a mean-field microkinetic model on optB88-vdW//rev-vdW-DF2 (worse than guessing on published processes) run on thermal ALD of Pt on Pt(111) from Pt(MeCp)(CH3)3, then HI, then H2, doses: 10 Pa for 2 s then 100 Pa for 10 s then 100 Pa for 10 s, with 5 s purges (remark: this model missed its lab check; the model has no sink for the precursor's carbon, so any that stays limits growth; self-limited growth, with solid C favoured) finished: net Pt growth per cycle (400 °C) = 0.76 atoms/nm²